First-principles data

r²SCAN gives tetragonal hafnium aluminum carbide (HfAlC₂) (P4/mmm, #123) a formation energy of -0.2 eV per atom.
PET-OMat-S (machine-learned potential) gives tetragonal ordered In₀.₅Ga₀.₅As (I4̄2d, #122) a volume per atom of 27 A^3/atom.